First-principles data

formula & space group & case & method & remark & result \\
\hline
cubic Ba4GdCu3O9 & Pm-3n & - & DFT (r2SCAN) & the magnetic order is undecided & maximum local magnetic moment 6.80 Bohr magnetons; μ0M 0.31 T; magnitude of the spin polarization at the Fermi level 1 %; E(lowest non-FM order) − E(FM) 0.0 meV per magnetic atom \\
monoclinic lanthanum diarsenide (LaAs2) & P2_1/c & - & hybrid DFT (HSE06) & - & computed band-gap energy 0.4 eV \\
monoclinic LiH3As2O7 & C2/m & - & DFT (r2SCAN) & - & theoretical density 3.38 g/cc; ΔE vs. competing phases -13 meV/atom; E_coh 4.00 eV per atom \\
tetragonal Mg2TeSe & P-4m2 & - & DFT (r2SCAN) & - & bulk modulus B0 43 GPa \\
orthorhombic MgVO3 & Cmcm & start: r²SCAN & DFT (r2SCAN) & - & band gap of the r2SCAN starting point for G0W0 1.94 eV \\
tetragonal Ti4PdZn (103) & P4/mmm & - & DFT (r2SCAN) & - & electron work function 4.3 eV \\
orthorhombic TiCoNi2 & Amm2 & - & r2SCAN+DMFT at 600 K with a fixed double counting, paramagnetic & - & charge gap of the paramagnetic DMFT solution 0.0 eV; mass enhancement m*/m from DFT+DMFT 1.49; coefficient of the T-linear electronic heat capacity per formula unit in DMFT 12.6 mJ/(mol K²); largest single-axis instantaneous local moment from dynamical mean-field theory 1.59 Bohr magnetons; largest PM-state long-lived site magnetic moment along one axis calculated with DMFT 0.33 Bohr magnetons \\
trigonal Ca2H3Cl (01-11) & P-3m1 & - & DFT (r2SCAN) & - & γ_surf 0.5 J/m2 \\